First-principles data

According to PBEsol, cubic Ag7In (Fm-3m) has an incompressibility of 113 GPa.
At the PET-OMat-S (machine-learned potential) level, tetragonal ordered Cd0.4Zn0.6Te (I-4m2) shows an incompressibility of 39 GPa.
At the PBEsol level, MgScIr4 (F-43m) (on the lattice of MgYIr4) shows an incompressibility of 189 GPa.
At the PBEsol level, orthorhombic BiPTe (Pnma) shows an incompressibility of 38 GPa.
At the PBEsol level, cubic TiRhCoGa (F-43m) (remark: not the ground state) shows an incompressibility of 203 GPa.
At the r2SCAN level, WCo4Ga3 (P4/mmm) shows an incompressibility of 228 GPa.
According to GFN1-xTB (tight binding), Rh7Zn (Fm-3m) has an incompressibility of 172 GPa.
At the r2SCAN level, cubic Y3TiO (Pm-3m) shows an incompressibility of 73 GPa.
At the LDA level, BaSCl (C2/m) shows an incompressibility of 36 GPa.
At the PET-OMat-S (machine-learned potential) level, monoclinic RhSnTe (P21/c) shows an incompressibility of 91 GPa.
According to PET-OMat-S (machine-learned potential), orthorhombic FeCo2Zn3 (Cmmm) has an incompressibility of 133 GPa.
According to Stillinger-Weber (force field), rhombohedral CdZn3S3Te (R3m) has an incompressibility of 74 GPa.